First-principles data

* Ir (Fm-3m), free-standing 0.77 nm thick (100) film, 4 atomic layers, with 6.7 H atoms/nm² adsorbed in an ordered layer on the top face, 300 K, current along [011]: PBEsol on rescaled r²SCAN geometries (remark: not checked against measurements) Sharvin conductance per unit width with EF shifted by -0.2 eV 17.8 G₀/nm, Sharvin conductance per unit width with EF shifted by -0.1 eV 18.2 G₀/nm, Sharvin conductance per unit width with EF shifted by +0.1 eV 15.3 G₀/nm, Sharvin conductance per unit width with EF shifted by +0.2 eV 14.4 G₀/nm
* Si4O5N2 in the amorphous state, one H2O molecule, single-cell bottleneck in a ring containing 8 silicon, 3 nitrogen and 5 oxygen atoms, center-to-nearest-atom distance 2.07 Å in the pristine glass, closest approach 1.73 Å between H and O: rev-vdW-DF2 on r²SCAN+rVV10 geometries (remark: not checked against measurements; a learned potential made the glass; for the intact gas, which may also react with the glass; a lower path may be missing) percolation barrier for permeation through the glass, measured from the free gas 1.00 eV, migration energy Em (deepest site to the peak of the lowest-barrier path across the glass) 1.56 eV